formula, symmetry, theory, density of states within about 0.2 eV of the Fermi level [states/eV per atom]
tetragonal Ni₂Au₂AsP, P4mm, MS-PBEl, 0.588